Calculated properties

With ωB97M-V/SMD//B3LYP-D4 with no outer waters, we obtain for aqueous [Fe(C4H5NO4)(H2O)3]⁺ (octahedral, sextet, ligand bound by 1 amine N and 2 carboxyl O; ligand, in any protonation state: L-aspartate) an intrinsic atomic orbital charge on Fe of 1.91 e, an intrinsic atomic orbital charge on the L-aspartate ligand of -1.29 e, a mean intrinsic atomic orbital charge per water ligand of 0.12 e, an intrinsic atomic orbital charge on the most positive H of 0.449 e and a spin population on Fe of 4.32.